Q: What does HSE06 on r2SCAN geometries give for an O atom (bonded to 1 In and 2 Ga; 3.79 Å from the defect) at an O vacancy (charge 0; the missing O was bonded to 1 In and 2 Ga; nearest metals In at 1.4 Å, Ga at 1.5 Å, Ga at 2.5 Å, In at 3.4 Å and Ga at 3.6 Å) in amorphous In-Ga-O with In:Ga = 1:5 (remark: such values missed their lab check; a learned potential made the glass)?
A: The ¹⁷O quadrupolar coupling constant C_Q is 5.17 MHz.

Q: What does r2SCAN give for an O atom (of a hydroxyl; neighbours Zn at 1.98 Å (which has 4 O), In at 2.09 Å (5 O), In at 2.52 Å (6 O); H at 0.977 Å; 0.98 Å from the defect) at interstitial H (charge -1; as a hydroxyl; nearest metals In at 2.4 Å, In at 2.5 Å, In at 2.6 Å, Zn at 2.6 Å and In at 2.9 Å) in amorphous In-Zn-O with In:Zn = 2:1 (remark: such values missed their lab check; a learned potential made the glass; the structure isn't a minimum in HSE06; it may ionize in a larger cell; metals trap two of the electrons, and in HSE06 such forms are almost never as stable as charge +1; includes a lasting rearrangement of the glass)?
A: The ¹⁷O quadrupolar coupling constant C_Q is -4.78 MHz and the quadrupole asymmetry parameter η is 0.70.

Task: estimate the r2SCAN result for an O atom (bonded to 1 In and 2 Ga at 1.81 to 2.19 Å) in amorphous In-Ga-O with In:Ga = 1:2 (undefected host, quenched structure no. 8) (remark: such values missed their lab check; a learned potential made the glass).
Answer: ¹⁷O quadrupolar coupling constant C_Q 5.67 MHz and quadrupole asymmetry parameter η 0.35

Task: estimate the r2SCAN result for an O atom (bonded to 3 In and 1 Zn; 2.78 Å from the defect) at an O vacancy (charge +2; the missing O was bonded to 5 Zn; nearest metals Zn at 2.0 Å, Zn at 2.1 Å, Zn at 2.1 Å, Zn at 2.5 Å and Zn at 2.5 Å) in amorphous In-Zn-O with In:Zn = 1:2 (remark: such values missed their lab check; a learned potential made the glass; includes a lasting rearrangement of the glass; the sign means little, as η is near 1).
Answer: ¹⁷O quadrupolar coupling constant C_Q 2.28 MHz and quadrupole asymmetry parameter η 0.93

Q: What does LAK on r2SCAN geometries give for an O atom (bonded to 4 In; 3.36 Å from the defect) at an O vacancy holding two H (charge +2; as one H on metal and a hydroxyl; the missing O was bonded to 2 In and 2 Zn; nearest metals Zn at 1.9 Å, In at 2.1 Å, Zn at 2.6 Å, In at 3.0 Å and In at 3.6 Å) in amorphous In-Zn oxide (In:Zn = 1:1) (remark: such values missed their lab check; a learned potential made the glass)?
A: The ¹⁷O quadrupolar coupling constant C_Q is -2.22 MHz.

Task: estimate the r2SCAN result for an O atom (bonded to 2 Ga and 1 Zn; 3.09 Å from the defect) at interstitial H (charge -1; as H on metal; nearest metals Ga at 1.6 Å, Ga at 2.7 Å, Ga at 3.2 Å, Ga at 3.2 Å and Zn at 3.4 Å) in amorphous Ga-Zn oxide (Ga:Zn = 5:1) (remark: such values missed their lab check; a learned potential made the glass; usually not the lowest form at this charge; includes a lasting rearrangement of the glass).
Answer: ¹⁷O quadrupolar coupling constant C_Q 6.13 MHz and quadrupole asymmetry parameter η 0.62

Q: What does LAK on r2SCAN geometries give for an O atom (bonded to 3 In and 1 Zn; 3.09 Å from the defect) at an O vacancy with one H 3.9 Å away (charge -1; as H on metal; the missing O was bonded to 2 In and 1 Zn; the metals nearest to the vacant site are Ga at 1.1 Å, Zn at 1.8 Å, Zn at 2.0 Å, In at 3.3 Å and Zn at 3.4 Å) in amorphous In-Ga-Zn oxide (In:Ga:Zn = 3:1:1) (remark: such values missed their lab check; a learned potential made the glass; it may ionize in a larger cell; metals trap two of the electrons, and in HSE06 such forms are almost never as stable as charge +1)?
A: The ¹⁷O quadrupolar coupling constant C_Q is 3.05 MHz.

Task: estimate the HSE06 on r2SCAN geometries result for an O atom (bonded to 2 In and 2 Zn; to 2 In and 1 Zn without the defect; 3.45 Å from the defect) at interstitial H (charge -1; as a hydroxyl; nearest metals Zn at 2.5 Å, Zn at 2.5 Å, Zn at 2.5 Å, Zn at 2.6 Å and Zn at 3.1 Å) in amorphous In-Zn oxide (In:Zn = 1:5) (remark: such values missed their lab check; a learned potential made the glass; it may ionize in a larger cell; metals trap two of the electrons, and in HSE06 such forms are almost never as stable as charge +1).
Answer: ¹⁷O quadrupolar coupling constant C_Q 3.24 MHz

Q: What does r2SCAN give for an O atom (bonded to 1 In, 1 Ga and 1 Zn at 1.84 to 2.09 Å) in amorphous oxide with a metal composition of In:Ga:Zn = 2:3:1 (undefected host, quenched structure no. 8) (remark: such values missed their lab check; a learned potential made the glass)?
A: The ¹⁷O quadrupolar coupling constant C_Q is 4.87 MHz and the quadrupole asymmetry parameter η is 0.18.

Q: What does r2SCAN give for an O atom (bonded to 3 In and 1 Ga; 2.97 Å from the defect) at an O vacancy holding one H (charge -1; as H on metal; the missing O was bonded to 2 In and 2 Ga; nearest metals Ga at 1.8 Å, In at 2.3 Å, In at 2.6 Å, Ga at 3.4 Å and Ga at 3.5 Å) in amorphous In-Ga-O with In:Ga = 3:1 (remark: such values missed their lab check; a learned potential made the glass; the structure isn't a minimum in HSE06; it may ionize in a larger cell; metals trap two of the electrons, and in HSE06 such forms are almost never as stable as charge +1; includes a lasting rearrangement of the glass; the sign means little, as η is near 1)?
A: The ¹⁷O quadrupolar coupling constant C_Q is -2.99 MHz and the quadrupole asymmetry parameter η is 0.99.

Task: estimate the r2SCAN result for an O atom (bonded to 2 Ga and 1 Zn at 1.86 to 1.99 Å) in amorphous In-Ga-Zn oxide (In:Ga:Zn = 3:2:1) (defect-free, quenched sample 8) (remark: such values missed their lab check; a learned potential made the glass).
Answer: ¹⁷O quadrupolar coupling constant C_Q 5.60 MHz and quadrupole asymmetry parameter η 0.67

Q: What does r2SCAN give for an O atom (bonded to 3 Ga; 3.88 Å from the defect) at interstitial H (charge -1; as H on metal; nearest metals Zn at 1.8 Å, In at 2.0 Å, Zn at 2.6 Å, Ga at 2.8 Å and Ga at 2.9 Å) in amorphous oxide with a metal composition of In:Ga:Zn = 1:3:2 (remark: such values missed their lab check; a learned potential made the glass; usually not the lowest form at this charge)?
A: The ¹⁷O quadrupolar coupling constant C_Q is 4.98 MHz and the quadrupole asymmetry parameter η is 0.46.

Q: What does r2SCAN give for an O atom (bonded to 4 In; 2.83 Å from the defect) at an O vacancy (charge 0; the missing O was bonded to 4 In; nearest metals In at 2.0 Å, In at 2.1 Å, In at 2.3 Å, In at 2.8 Å and In at 3.4 Å) in In₂O₃ in the amorphous state (remark: such values missed their lab check; a learned potential made the glass; the structure isn't a minimum in HSE06; it may ionize in a larger cell)?
A: The ¹⁷O quadrupolar coupling constant C_Q is 3.19 MHz and the quadrupole asymmetry parameter η is 0.19.

Q: What does HSE06 on r2SCAN geometries give for an O atom (bonded to 2 Ga and 1 Zn at 1.82 to 1.89 Å) in amorphous Ga-Zn-O with Ga:Zn = 2:1 (undefected host, quenched structure no. 5) (remark: such values missed their lab check; a learned potential made the glass)?
A: The ¹⁷O quadrupolar coupling constant C_Q is 5.48 MHz.

Task: estimate the HSE06 on r2SCAN geometries result for an O atom (bonded to 2 Ga and 1 Zn; 2.80 Å from the defect) at interstitial H (charge -1; as H on metal; nearest metals Ga at 1.6 Å, Zn at 2.9 Å, Zn at 3.1 Å, Ga at 3.2 Å and Zn at 3.4 Å) in amorphous Ga-Zn-O with Ga:Zn = 1:2 (remark: such values missed their lab check; a learned potential made the glass; usually not the lowest form at this charge).
Answer: ¹⁷O quadrupolar coupling constant C_Q 4.96 MHz

Q: What does r2SCAN give for an O atom (bonded to 1 In and 1 Ga; to 1 In and 2 Ga without the defect; 2.92 Å from the defect) at an O vacancy holding two H (charge +2; as one H on metal and a hydroxyl; the missing O was bonded to 2 In and 1 Ga; nearest metals Ga at 1.8 Å, In at 2.3 Å, In at 2.9 Å, In at 3.7 Å and Ga at 3.7 Å) in amorphous In-Ga-O with In:Ga = 1:1 (remark: such values missed their lab check; a learned potential made the glass)?
A: The ¹⁷O quadrupolar coupling constant C_Q is -5.36 MHz and the quadrupole asymmetry parameter η is 0.85.

Task: estimate the LAK on r2SCAN geometries result for an O atom (bonded to 4 In; 3.11 Å from the defect) at an O vacancy holding one H (charge +1; as H on metal; the missing O was bonded to 3 In; nearest metals In at 2.1 Å, In at 2.2 Å, In at 2.9 Å, In at 3.7 Å and In at 3.7 Å) in amorphous In-Ga-Zn oxide (In:Ga:Zn = 4:1:1) (remark: such values missed their lab check; a learned potential made the glass).
Answer: ¹⁷O quadrupolar coupling constant C_Q 2.24 MHz

Task: estimate the HSE06 on r2SCAN geometries result for an O atom (bonded to 4 In at 2.12 to 2.36 Å) in amorphous In-Ga oxide (In:Ga = 2:1) (defect-free, quenched sample 7) (remark: such values missed their lab check; a learned potential made the glass).
Answer: ¹⁷O quadrupolar coupling constant C_Q 2.64 MHz

Task: estimate the LAK on r2SCAN geometries result for an O atom (bonded to 2 Ga and 1 Zn; 2.59 Å from the defect) at interstitial H (charge -1; as H on metal; nearest metals Zn at 1.6 Å, Zn at 1.6 Å, Ga at 2.7 Å, Ga at 3.0 Å and Ga at 3.4 Å) in amorphous Ga-Zn-O with Ga:Zn = 1:1 (remark: such values missed their lab check; a learned potential made the glass; usually not the lowest form at this charge; includes a lasting rearrangement of the glass).
Answer: ¹⁷O quadrupolar coupling constant C_Q 5.61 MHz

Task: estimate the r2SCAN result for an O atom (bonded to 1 In, 1 Ga and 1 Zn; to 1 In, 1 Ga and 2 Zn without the defect; 1.99 Å from the defect) at an O vacancy (charge +2; the missing O was bonded to 1 In and 3 Ga; nearest metals Ga at 2.1 Å, Ga at 2.2 Å, Ga at 2.3 Å, In at 2.5 Å and Ga at 3.1 Å) in amorphous oxide with a metal composition of In:Ga:Zn = 1:4:1 (remark: such values missed their lab check; a learned potential made the glass; includes a lasting rearrangement of the glass).
Answer: ¹⁷O quadrupolar coupling constant C_Q 5.23 MHz and quadrupole asymmetry parameter η 0.42

Q: What does LAK on r2SCAN geometries give for an O atom (bonded to 3 In and 1 Zn; 3.95 Å from the defect) at an O vacancy holding two H (charge 0; as two H on metals; the missing O was bonded to 1 In, 2 Ga and 1 Zn; nearest metals Ga at 1.7 Å, Zn at 1.8 Å, In at 2.2 Å, Ga at 3.1 Å and In at 3.7 Å) in amorphous oxide with a metal composition of In:Ga:Zn = 2:1:1 (remark: such values missed their lab check; a learned potential made the glass)?
A: The ¹⁷O quadrupolar coupling constant C_Q is 2.50 MHz.

Q: What does HSE06 on r2SCAN geometries give for an O atom (bonded to 2 Ga and 1 Zn; 2.97 Å from the defect) at an O vacancy (charge 0; the missing O was bonded to 2 Ga and 1 Zn; nearest metals Ga at 1.6 Å, Ga at 1.8 Å, Zn at 2.5 Å, Zn at 3.0 Å and Zn at 3.4 Å) in amorphous Ga-Zn oxide (Ga:Zn = 1:5) (remark: such values missed their lab check; a learned potential made the glass)?
A: The ¹⁷O quadrupolar coupling constant C_Q is -3.69 MHz.

Q: What does r2SCAN give for an O atom (bonded to 1 In and 3 Zn at 1.95 to 2.16 Å) in amorphous oxide with a metal composition of In:Ga:Zn = 2:1:3 (undefected host, quenched structure no. 5) (remark: such values missed their lab check; a learned potential made the glass)?
A: The ¹⁷O quadrupolar coupling constant C_Q is 2.44 MHz and the quadrupole asymmetry parameter η is 0.61.

Task: estimate the HSE06 on r2SCAN geometries result for an O atom (bonded to 1 In and 3 Zn; 3.81 Å from the defect) at interstitial H (charge -1; as H on metal; nearest metals Zn at 1.9 Å, In at 1.9 Å, Zn at 2.2 Å, Zn at 2.5 Å and Zn at 3.2 Å) in amorphous oxide with a metal composition of In:Ga:Zn = 1:1:4 (remark: such values missed their lab check; a learned potential made the glass; usually not the lowest form at this charge; includes a lasting rearrangement of the glass).
Answer: ¹⁷O quadrupolar coupling constant C_Q -2.47 MHz

Q: What does r2SCAN give for an O atom (bonded to 3 In; 1.73 Å from the defect) at an O vacancy holding two H (charge +2; as one H on metal and a hydroxyl; the missing O was bonded to 3 In; nearest metals In at 1.9 Å, In at 2.2 Å, In at 2.7 Å, In at 3.1 Å and In at 3.3 Å) in amorphous In-Zn-O with In:Zn = 5:1 (remark: such values missed their lab check; a learned potential made the glass)?
A: The ¹⁷O quadrupolar coupling constant C_Q is 3.41 MHz and the quadrupole asymmetry parameter η is 0.44.

Q: What does HSE06 on r2SCAN geometries give for an O atom (bonded to 2 In and 1 Ga; 3.32 Å from the defect) at an O vacancy holding one H (charge +1; as H on metal; the missing O was bonded to 2 In and 1 Ga; nearest metals Ga at 1.7 Å, In at 2.2 Å, In at 2.3 Å, Ga at 3.0 Å and Zn at 3.1 Å) in low-density amorphous InGaZnO₄ (4.75 g/cm³) (remark: such values missed their lab check; a learned potential made the glass; the sign means little, as η is near 1)?
A: The ¹⁷O quadrupolar coupling constant C_Q is -4.59 MHz.

Q: What does HSE06 on r2SCAN geometries give for an O atom (bonded to 3 Ga; 3.85 Å from the defect) at an O vacancy holding two H (charge +2; as one H on metal and a hydroxyl; the missing O was bonded to 3 Ga; nearest metals Ga at 1.8 Å, Ga at 1.9 Å, Ga at 2.3 Å, Ga at 3.0 Å and Ga at 3.7 Å) in amorphous Ga2O3 (remark: such values missed their lab check; a learned potential made the glass)?
A: The ¹⁷O quadrupolar coupling constant C_Q is 5.03 MHz.

Q: What does r2SCAN give for an O atom (bonded to 1 In and 2 Zn at 1.86 to 2.03 Å) in amorphous oxide with a metal composition of In:Ga:Zn = 5:1:6 (undefected host, quenched structure no. 5) (remark: such values missed their lab check; a learned potential made the glass)?
A: The ¹⁷O quadrupolar coupling constant C_Q is 4.17 MHz and the quadrupole asymmetry parameter η is 0.57.

Q: What does HSE06 on r2SCAN geometries give for an O atom (bonded to 1 In, 1 Ga and 1 Zn at 1.80 to 2.10 Å) (the higher in coupling of 2 such) in amorphous oxide with a metal composition of In:Ga:Zn = 1:1:2 (undefected host, quenched structure no. 8) (remark: such values missed their lab check; a learned potential made the glass)?
A: The ¹⁷O quadrupolar coupling constant C_Q is 4.92 MHz.

Task: estimate the LAK on r2SCAN geometries result for an O atom (bonded to 4 In; 3.93 Å from the defect) at an O vacancy (charge 0; the missing O was bonded to 1 In, 1 Ga and 2 Zn; nearest metals Ga at 1.5 Å, Zn at 1.7 Å, Zn at 2.1 Å, In at 2.4 Å and Zn at 3.4 Å) in amorphous In-Ga-Zn oxide (In:Ga:Zn = 4:2:3) (remark: such values missed their lab check; a learned potential made the glass).
Answer: ¹⁷O quadrupolar coupling constant C_Q 2.25 MHz

Q: What does LAK on r2SCAN geometries give for an O atom (bonded to 2 In and 2 Zn; 2.43 Å from the defect) at interstitial H (charge +1; as a hydroxyl; nearest metals Zn at 2.4 Å, Ga at 2.4 Å, In at 2.4 Å, In at 2.5 Å and Zn at 2.6 Å) in amorphous oxide with a metal composition of In:Ga:Zn = 5:1:3 (remark: such values missed their lab check; a learned potential made the glass)?
A: The ¹⁷O quadrupolar coupling constant C_Q is 5.03 MHz.

Q: What does r2SCAN give for an O atom (bonded to 2 In and 2 Zn; 3.89 Å from the defect) at an O vacancy (charge 0; the missing O was bonded to 2 Ga and 1 Zn; nearest metals Ga at 1.3 Å, Zn at 1.9 Å, Ga at 2.7 Å, Zn at 2.8 Å and In at 3.4 Å) in amorphous In-Ga-Zn oxide (In:Ga:Zn = 2:1:2) (remark: such values missed their lab check; a learned potential made the glass; includes a lasting rearrangement of the glass)?
A: The ¹⁷O quadrupolar coupling constant C_Q is 4.06 MHz and the quadrupole asymmetry parameter η is 0.64.